Relaxed structures from a DFT study of interstitial Be at the threading screw (c-type) dislocation in AlN (P63mc)

They can include metastable forms and reference structures, such as a clean host or a free molecule. Learned potentials proposed many of the starting structures, and made any amorphous part.

The defect in the dipole's cell (Al336BeN336, charge -1, net moment 1 μB), relaxed in r2SCAN:
673
Lattice="17.0646 -18.8737 2.4891 20.2065 18.8737 -2.4891 0 0 9.9566" pbc="T T T"
N 26.641 11.681 -1.432
N 15.845 14.336 -1.361
N 17.376 11.676 -1.343
N 20.455 11.699 -1.22
N 23.547 11.701 -1.249
N 18.91 14.411 -1.138
N 22.008 14.408 -1.078
Al 14.228 9.892 -1.011
Al 26.666 9.874 -0.888
N 20.457 17.114 -0.851
Al 15.793 7.226 -0.809
Al 17.347 9.89 -0.765
Al 15.797 12.553 -0.843
Al 25.094 7.204 -0.744
Al 20.445 9.896 -0.657
Al 23.551 9.896 -0.696
Al 25.118 12.577 -0.692
Al 18.889 7.197 -0.632
Al 21.993 7.199 -0.607
Al 18.895 12.594 -0.645
Al 22.004 12.591 -0.593
Al 17.334 15.291 -0.574
Al 17.334 4.508 -0.531
Al 23.545 4.508 -0.477
Al 20.434 4.506 -0.431
Al 20.452 15.285 -0.432
Al 18.882 1.814 -0.191
Al 21.971 1.814 -0.157
Al 25.051 1.813 -0.193
N 4.925 4.513 -0.124
Al 1.819 0.887 0.044
Al 17.308 -0.878 0.127
Al 20.422 -0.878 0.136
Al 4.907 0.883 0.066
Al 32.848 0.899 0.071
Al 35.993 0.882 0.057
Be 27.868 1.356 0.073
N 32.83 4.494 0.116
N 7.984 4.62 0.094
Al 14.117 -0.923 0.215
Al 23.519 -0.875 0.212
Al 7.944 0.927 0.241
N 9.334 2.08 0.169
N 28.037 -2.028 0.329
Al 26.558 -0.947 0.45
N 9.597 7.212 0.415
Al 15.768 -3.58 0.509
Al 6.459 3.598 0.469
N 11.069 -4.506 0.595
Al 25.069 -3.595 0.623
N 29.686 4.429 0.627
N 11.156 4.51 0.597
N 11.151 9.894 0.569
N 29.775 -4.509 0.711
Al 11.058 1.495 0.675
Al 12.666 -3.535 0.827
Al 31.31 3.473 0.758
Al 7.979 6.352 0.813
N 12.704 7.207 0.775
Al 26.608 -6.325 0.945
Al 29.712 -1.337 0.913
Al 9.447 3.774 0.884
N 28.18 7.173 0.851
N 14.255 9.896 0.89
N 7.979 -4.49 1.042
N 31.485 -1.935 1.033
N 12.864 1.964 1.049
N 26.631 9.871 1.012
Al 28.102 -3.712 1.056
N 26.575 4.491 1.139
N 14.272 4.556 1.115
N 15.808 7.212 1.091
N 17.357 9.899 1.133
N 15.812 12.59 1.053
Al 11.13 -6.293 1.168
N 9.563 -1.744 1.211
Al 29.771 6.231 1.219
Al 11.114 6.308 1.18
N 25.06 7.196 1.152
N 20.442 9.901 1.244
N 23.532 9.902 1.204
N 25.092 12.595 1.211
Al 9.568 -9.002 1.296
Al 29.739 -6.3 1.296
N 4.903 -4.476 1.326
N 18.889 7.186 1.268
N 21.976 7.192 1.295
Al 12.669 9.001 1.335
N 18.904 12.612 1.255
N 21.996 12.607 1.307
N 17.357 15.322 1.321
N 17.331 4.476 1.369
N 23.507 4.486 1.425
Al 28.22 8.959 1.442
Al 8.015 -6.308 1.536
Al 9.565 -3.626 1.5
N 6.435 -1.776 1.51
N 34.408 -1.732 1.536
N 20.42 4.479 1.47
Al 14.226 11.689 1.477
N 20.456 15.309 1.467
Al 31.325 -3.662 1.591
N 3.356 -1.768 1.637
N 15.754 1.749 1.605
N 27.893 1.727 1.647
Al 28.133 3.582 1.597
Al 12.696 3.682 1.571
Al 14.23 6.347 1.591
Al 26.642 6.295 1.627
Al 15.784 9.009 1.629
Al 26.652 11.643 1.649
N 18.855 1.771 1.71
N 21.935 1.774 1.746
N 24.951 1.775 1.7
Al 25.097 8.985 1.712
Al 17.341 11.69 1.736
Al 15.782 14.382 1.701
Al 17.326 6.3 1.831
Al 18.889 8.993 1.804
Al 21.993 8.995 1.836
Al 23.552 11.687 1.829
Al 6.47 -3.613 1.898
N 1.814 0.929 1.944
N 35.971 0.94 1.949
Al 15.762 3.608 1.938
Al 20.433 6.298 1.934
Al 23.538 6.301 1.881
Al 20.443 11.693 1.857
Al 18.885 14.394 1.936
Al 3.359 -3.599 2.048
N 17.297 -0.929 2.022
N 20.418 -0.922 2.039
N 4.911 0.931 1.97
N 32.76 1.024 2.008
Al 25.072 3.612 2.019
Al 22.001 14.383 1.999
N 14.091 -0.977 2.136
N 23.529 -0.925 2.123
Al 32.796 -0.887 2.133
N 7.948 0.938 2.104
Al 18.869 3.605 2.109
Al 21.974 3.608 2.138
Al 7.89 -0.89 2.209
Al 10.682 -0.735 2.191
Al 29.26 0.616 2.222
Al 14.123 0.947 2.207
Al 20.445 17.075 2.225
N 18.884 -14.367 2.295
N 18.87 -3.608 2.294
N 21.984 -3.608 2.338
N 26.609 -0.965 2.324
Al 1.802 -0.905 2.332
Al 4.898 -0.911 2.311
Al 35.957 -0.898 2.303
N 15.764 -14.363 2.356
N 15.751 -3.618 2.405
Al 17.301 0.911 2.369
Al 20.402 0.914 2.426
Al 26.404 0.876 2.435
N 10.965 0.983 2.426
N 6.478 3.623 2.375
N 17.325 -11.68 2.486
N 20.435 -11.671 2.475
N 18.879 -8.983 2.521
N 17.32 -6.296 2.503
N 20.431 -6.289 2.468
N 25.091 -3.619 2.528
Al 23.467 0.921 2.468
N 14.205 -11.677 2.648
N 23.527 -11.639 2.61
N 15.769 -8.999 2.618
N 21.984 -8.971 2.57
N 23.544 -6.295 2.586
Al 3.363 1.786 2.642
N 14.208 -6.341 2.689
N 12.639 -3.686 2.732
Al 15.739 -1.768 2.749
Al 18.866 -1.779 2.706
Al 34.405 1.793 2.664
N 9.553 3.694 2.742
N 31.295 3.679 2.685
N 8.025 6.329 2.713
Al 17.328 -15.288 2.819
Al 20.43 -15.291 2.827
N 25.1 -8.986 2.763
N 26.648 -6.315 2.846
Al 21.976 -1.778 2.754
N 29.725 -1.127 2.82
Al 6.44 1.786 2.759
Al 14.223 -15.29 2.943
N 12.641 -8.997 2.863
N 28.176 -3.67 2.947
Al 25.076 -1.787 2.933
Al 18.882 -12.592 3.008
N 11.071 -11.693 2.951
Al 17.327 -4.478 2.987
Al 20.427 -4.473 2.955
Al 9.495 1.847 3.038
Al 4.913 4.489 2.952
Al 15.779 -12.592 3.09
Al 21.974 -12.582 3.073
Al 17.336 -9.896 3.131
Al 20.429 -9.882 3.111
Al 18.882 -7.18 3.085
Al 21.975 -7.172 3.131
N 11.083 -6.308 3.069
Al 23.525 -4.479 3.073
N 11.155 6.28 3.081
N 29.734 6.309 3.12
Al 23.515 -9.864 3.24
N 9.531 -8.998 3.195
Al 15.791 -7.206 3.192
N 29.774 -6.291 3.196
Al 14.243 -4.543 3.182
Al 7.979 4.524 3.225
Al 32.892 4.533 3.152
N 12.704 8.976 3.235
Al 12.666 -12.599 3.314
Al 14.229 -9.895 3.298
Al 25.069 -7.19 3.323
Al 12.73 -1.964 3.324
Al 31.346 1.96 3.275
N 28.188 8.987 3.344
N 7.957 -6.335 3.437
Al 26.594 -4.516 3.374
N 9.426 -3.73 3.37
Al 28.174 -1.847 3.36
N 14.262 11.674 3.377
Al 26.63 -9.872 3.497
Al 12.677 -7.211 3.465
N 31.328 -3.576 3.482
N 12.666 3.521 3.47
N 28.058 3.765 3.477
N 14.243 6.275 3.486
N 26.589 6.348 3.525
Al 9.564 7.198 3.486
N 15.804 8.978 3.528
Al 11.118 -9.914 3.592
Al 28.183 -7.184 3.622
N 25.071 9.003 3.611
Al 11.12 9.893 3.649
N 17.37 11.676 3.633
N 26.634 11.669 3.551
N 15.851 14.36 3.588
Al 11.102 -4.522 3.659
Al 11.071 4.499 3.695
Al 29.732 4.522 3.684
N 17.34 6.271 3.73
N 18.901 8.977 3.703
N 21.989 8.99 3.737
N 23.546 11.704 3.729
Al 9.565 -7.222 3.82
Al 29.726 -4.503 3.79
N 6.432 -3.578 3.808
N 10.968 -1.38 3.795
N 29.633 1.374 3.805
N 15.779 3.564 3.828
N 20.434 6.277 3.834
N 23.52 6.285 3.783
N 20.455 11.695 3.758
N 18.917 14.399 3.838
N 3.344 -3.571 3.948
N 25.05 3.581 3.919
Al 12.659 7.195 3.865
Al 28.211 7.192 3.924
N 22.013 14.407 3.9
N 32.817 -0.816 4.038
N 18.875 3.575 4.007
N 21.967 3.578 4.037
Al 14.224 9.887 3.969
Al 31.142 -1.763 4.139
N 7.912 -0.871 4.057
N 14.118 0.865 4.123
Al 26.66 9.871 4.094
Al 15.795 12.568 4.122
N 20.476 17.107 4.125
Al 7.968 -4.602 4.157
Al 9.291 -2.062 4.196
N 1.804 -0.875 4.231
N 4.89 -0.876 4.21
N 35.965 -0.866 4.198
Al 27.948 2.044 4.241
Al 14.192 4.49 4.168
Al 26.591 4.606 4.239
Al 15.771 7.195 4.169
Al 25.082 7.224 4.236
Al 17.338 9.884 4.21
N 17.301 0.878 4.261
N 20.415 0.884 4.324
N 26.519 0.863 4.274
Al 12.454 1.768 4.285
Al 18.879 7.192 4.344
Al 20.442 9.892 4.322
Al 23.547 9.901 4.283
Al 18.896 12.586 4.332
Al 25.117 12.58 4.287
Al 4.902 -4.505 4.404
N 23.506 0.888 4.369
Al 17.306 4.497 4.445
Al 21.986 7.199 4.373
Al 22.004 12.59 4.385
Al 17.348 15.273 4.405
N 3.403 1.815 4.541
N 34.51 1.858 4.549
Al 20.424 4.503 4.547
Al 23.532 4.508 4.502
Al 20.458 15.28 4.545
Al 6.437 -1.812 4.645
N 15.807 -1.823 4.645
N 18.896 -1.806 4.605
Al 34.358 -1.785 4.584
Al 15.701 1.804 4.624
N 20.437 -15.257 4.727
N 17.327 -15.25 4.718
Al 3.351 -1.807 4.721
N 22.015 -1.803 4.656
N 6.533 1.811 4.66
N 14.212 -15.23 4.836
N 25.172 -1.794 4.838
Al 18.853 1.812 4.781
Al 21.964 1.819 4.835
Al 25.065 1.828 4.825
N 18.887 -12.57 4.908
N 17.337 -4.502 4.887
N 20.448 -4.49 4.857
N 9.715 1.856 4.896
N 4.952 4.505 4.855
N 15.773 -12.562 4.989
N 21.993 -12.565 4.974
N 17.337 -9.888 5.03
N 20.442 -9.876 5.012
N 18.89 -7.187 4.985
N 22 -7.178 5.032
N 23.571 -4.488 4.976
Al 1.84 0.889 5.02
Al 36.027 0.899 5.014
N 32.944 4.661 5.046
Al 17.326 -17.082 5.117
N 23.546 -9.868 5.14
N 15.794 -7.222 5.09
N 14.27 -4.614 5.078
Al 17.348 -0.88 5.095
Al 20.447 -0.878 5.115
Al 4.948 0.881 5.054
Al 33.017 0.945 5.126
N 31.641 2.141 5.11
N 8.066 4.518 5.116
N 12.657 -12.529 5.201
N 14.216 -9.871 5.195
N 25.11 -7.192 5.221
N 12.914 -2.076 5.158
Al 14.305 -0.927 5.241
Al 23.566 -0.868 5.198
Al 8.141 0.92 5.168
N 26.681 -4.502 5.266
N 28.385 -1.762 5.3
Al 15.78 -14.387 5.439
Al 18.882 -14.389 5.373
N 26.664 -9.884 5.396
N 12.652 -7.205 5.367
Al 18.892 -3.573 5.373
Al 21.997 -3.568 5.419
Al 26.723 -0.81 5.424
N 9.611 7.2 5.384
N 11.093 -9.886 5.492
N 28.225 -7.199 5.521
Al 20.438 -6.269 5.548
Al 15.794 -3.595 5.471
Al 6.485 3.581 5.465
N 11.153 9.887 5.548
Al 17.338 -11.691 5.564
Al 20.432 -11.682 5.553
Al 18.888 -8.981 5.598
Al 17.343 -6.283 5.577
N 11.091 -4.505 5.56
Al 25.104 -3.557 5.618
Al 29.91 1.539 5.617
N 11.18 4.504 5.588
N 29.74 4.544 5.567
Al 14.235 -11.675 5.718
Al 23.517 -11.665 5.698
Al 15.798 -9.002 5.697
Al 21.98 -8.968 5.651
N 9.538 -7.204 5.721
Al 23.54 -6.267 5.667
N 29.797 -4.514 5.683
Al 11.183 -1.505 5.65
Al 25.081 -8.978 5.842
Al 14.269 -6.351 5.78
Al 9.584 3.527 5.805
Al 31.453 3.848 5.798
Al 8.021 6.296 5.784
N 12.701 7.194 5.761
N 28.177 7.208 5.829
Al 12.677 -9 5.939
Al 26.638 -6.282 5.922
Al 12.799 -3.776 5.862
N 14.256 9.883 5.867
Al 11.12 -11.687 6.028
Al 28.207 -3.556 5.981
N 9.376 -1.965 6.009
N 26.638 9.901 5.994
N 15.836 12.55 6.022
Al 11.128 -6.309 6.132
N 7.968 -4.555 6.061
N 31.38 -1.824 6.092
N 28.127 1.943 6.1
N 14.262 4.488 6.051
N 26.563 4.565 6.114
N 15.803 7.19 6.064
N 25.061 7.221 6.133
N 17.361 9.879 6.109
N 12.681 1.738 6.219
Al 11.112 6.287 6.17
Al 29.774 6.302 6.219
N 18.892 7.181 6.245
N 20.446 9.897 6.223
N 23.534 9.911 6.182
N 18.913 12.6 6.234
N 25.103 12.609 6.186
Al 9.571 -9.002 6.271
Al 29.737 -6.29 6.284
N 4.904 -4.47 6.304
N 17.335 4.479 6.347
N 21.982 7.191 6.273
Al 12.671 8.991 6.313
N 22.003 12.609 6.285
N 17.378 15.299 6.314
N 20.433 4.476 6.448
N 23.527 4.477 6.402
Al 28.221 8.988 6.426
Al 14.234 11.676 6.448
N 20.47 15.306 6.445
Al 8.01 -6.347 6.538
Al 9.544 -3.687 6.528
Al 31.327 -3.641 6.511
N 34.447 -1.776 6.485
N 6.484 -1.748 6.542
N 15.811 1.778 6.528
Al 12.677 3.62 6.505
Al 14.225 6.303 6.545
N 3.376 -1.766 6.622
Al 28.161 3.694 6.568
Al 26.641 6.335 6.636
Al 15.783 8.992 6.602
Al 26.674 11.682 6.629
Al 29.914 -0.975 6.725
N 18.888 1.774 6.682
N 21.997 1.776 6.731
N 25.155 1.761 6.724
Al 25.101 9.006 6.695
Al 17.356 11.665 6.714
Al 15.829 14.31 6.694
Al 17.329 6.299 6.809
Al 18.894 8.985 6.782
Al 21.999 8.995 6.815
Al 20.453 11.689 6.836
Al 23.561 11.695 6.807
Al 6.477 -3.607 6.878
N 1.858 0.928 6.92
N 4.963 0.932 6.949
N 36.067 0.936 6.915
Al 15.771 3.612 6.915
Al 20.439 6.296 6.912
Al 23.547 6.301 6.857
Al 18.907 14.382 6.918
N 17.368 -17.047 7.011
Al 3.365 -3.597 7.03
N 17.345 -0.927 7.001
N 20.451 -0.919 7.015
N 33.129 0.923 6.968
Al 25.112 3.623 7.008
Al 22.016 14.384 6.977
N 14.298 -0.942 7.107
N 23.576 -0.918 7.091
Al 32.914 -0.896 7.11
N 8.163 0.977 7.088
Al 18.881 3.606 7.084
Al 21.993 3.608 7.122
Al 8.114 -0.948 7.155
Al 11.579 0.706 7.192
N 30.281 0.761 7.184
Al 14.363 0.884 7.22
Al 20.469 17.073 7.202
N 18.901 -14.366 7.274
N 15.793 -14.349 7.339
N 18.889 -3.605 7.274
N 22.002 -3.601 7.318
Al 1.821 -0.906 7.31
Al 4.937 -0.909 7.294
N 26.773 -0.897 7.329
Al 35.983 -0.902 7.267
Al 17.349 0.914 7.343
N 20.442 -6.288 7.447
N 15.776 -3.619 7.377
N 11.268 -1.01 7.418
Al 20.445 0.917 7.4
Al 23.578 0.929 7.431
N 6.502 3.62 7.36
N 17.34 -11.672 7.464
N 20.448 -11.675 7.454
N 18.888 -8.982 7.499
N 17.332 -6.295 7.478
N 25.123 -3.591 7.509
Al 26.85 1.051 7.484
N 23.553 -11.67 7.594
N 14.238 -11.625 7.618
N 15.784 -8.982 7.597
N 21.996 -8.977 7.55
N 23.555 -6.287 7.565
Al 3.399 1.786 7.617
N 31.356 3.724 7.642
N 25.106 -8.992 7.739
N 14.226 -6.324 7.681
N 12.695 -3.699 7.722
Al 18.897 -1.776 7.687
Al 22.009 -1.768 7.731
Al 6.517 1.769 7.694
Al 34.561 1.795 7.688
Al 31.646 1.878 7.688
N 9.612 3.681 7.71
N 8.039 6.339 7.675
Al 17.346 -15.285 7.799
Al 20.448 -15.292 7.804
N 12.649 -8.977 7.841
N 26.657 -6.322 7.814
Al 15.812 -1.784 7.77
Al 14.244 -15.261 7.91
N 11.089 -11.653 7.935
Al 20.443 -4.471 7.934
N 28.22 -3.673 7.87
Al 25.14 -1.731 7.875
Al 4.927 4.483 7.934
Al 18.892 -12.59 7.987
N 11.088 -6.28 8.034
Al 17.344 -4.48 7.962
Al 23.546 -4.463 8.049
Al 12.754 -1.856 8.033
Al 15.792 -12.576 8.062
Al 21.988 -12.591 8.055
Al 17.344 -9.889 8.11
Al 20.437 -9.884 8.09
Al 18.891 -7.18 8.063
Al 21.986 -7.172 8.108
N 11.159 6.303 8.071
N 29.743 6.284 8.117
Al 23.528 -9.882 8.216
N 9.534 -8.97 8.173
Al 15.804 -7.195 8.179
N 29.776 -6.303 8.184
Al 14.272 -4.524 8.209
Al 8.008 4.539 8.155
Al 32.914 4.529 8.181
N 12.707 8.988 8.213
Al 12.719 -12.505 8.306
Al 14.245 -9.863 8.279
Al 25.076 -7.193 8.295
Al 26.622 -4.52 8.317
Al 9.525 1.959 8.294
N 28.189 8.977 8.326
N 14.265 11.675 8.349
Al 12.682 -7.193 8.439
N 7.996 -6.273 8.434
N 31.412 -3.709 8.403
N 9.577 -3.528 8.426
Al 28.131 -1.927 8.449
N 12.818 3.725 8.373
N 28.109 3.684 8.391
N 14.283 6.331 8.446
Al 26.633 -9.885 8.473
N 26.6 6.31 8.527
Al 9.565 7.202 8.47
N 15.815 8.997 8.503
Al 11.123 -9.882 8.575
Al 28.184 -7.191 8.603
N 29.869 -1.281 8.603
N 25.078 8.998 8.592
Al 11.119 9.889 8.627
Al 11.172 -4.503 8.658
Al 29.73 4.448 8.671
Al 11.143 4.517 8.656
N 17.352 6.281 8.711
N 18.906 8.98 8.683
N 21.992 8.99 8.715
Al 9.581 -7.196 8.812
Al 29.755 -4.506 8.759
N 6.462 -3.562 8.769
N 11.283 1.365 8.784
N 15.808 3.577 8.825
N 20.44 6.279 8.812
N 23.522 6.283 8.756
Al 12.675 7.211 8.831
N 3.362 -3.569 8.929
N 25.052 3.57 8.901
Al 28.217 7.17 8.908
N 32.938 -0.872 8.983
N 18.891 3.577 8.983
N 21.975 3.58 9.019
Al 8.047 -4.492 9.117
N 8.123 -0.865 9.069
Al 29.887 0.651 9.073
N 14.338 0.866 9.066
Al 31.493 -2.002 9.152
Al 9.785 -1.77 9.227
N 1.826 -0.876 9.209
N 4.943 -0.874 9.187
N 35.998 -0.871 9.169
N 17.353 0.878 9.241
Al 12.956 2.056 9.194
Al 26.672 4.498 9.195
Al 14.272 4.598 9.168
N 20.425 0.88 9.297
N 23.498 0.871 9.318
Al 4.931 -4.492 9.38
N 26.537 0.796 9.39
N 3.371 1.816 9.515
Al 6.54 -1.804 9.563
N 18.865 -1.806 9.588
N 21.979 -1.808 9.631
Al 34.426 -1.797 9.588
N 6.45 1.827 9.589
N 31.337 1.808 9.572
N 34.441 1.817 9.586
N 20.453 -15.257 9.704
N 17.347 -15.25 9.701
Al 3.385 -1.804 9.691
N 15.728 -1.808 9.672
Al 15.805 1.811 9.666
N 14.238 -15.238 9.818
N 20.43 -4.492 9.834
N 25.063 -1.846 9.773
N 18.89 -12.567 9.887
N 17.31 -4.494 9.865
N 23.541 -4.508 9.949
N 12.549 -1.858 9.89
N 15.778 -12.554 9.963
N 21.997 -12.571 9.954
N 17.33 -9.877 10.01
N 20.438 -9.877 9.99
N 18.878 -7.184 9.964
N 21.988 -7.184 10.008
Al 17.379 -17.083 10.099
N 23.54 -9.875 10.114
N 15.769 -7.192 10.076
N 14.191 -4.516 10.1
N 12.676 -12.531 10.206
N 14.215 -9.864 10.178
N 25.09 -7.216 10.195
N 26.623 -4.583 10.218
N 12.638 -7.196 10.337
Al 15.796 -14.376 10.411
Al 18.896 -14.386 10.352
N 26.662 -9.884 10.374
Al 18.874 -3.573 10.351
Al 21.978 -3.573 10.394
Al 17.34 -11.684 10.542
Al 20.435 -11.683 10.531
N 11.091 -9.885 10.473
N 28.216 -7.205 10.504
Al 20.429 -6.27 10.525
Al 18.884 -8.978 10.577
Al 21.976 -8.972 10.626
Al 17.331 -6.275 10.56
Al 23.526 -6.28 10.641
Al 14.247 -11.668 10.709
Al 23.521 -11.668 10.667
Al 15.789 -8.983 10.678
N 9.54 -7.198 10.709
Al 25.072 -8.991 10.818
Al 14.228 -6.297 10.754
Al 12.674 -8.991 10.919
Al 11.119 -11.693 11.011
N 17.337 -17.056 11.999
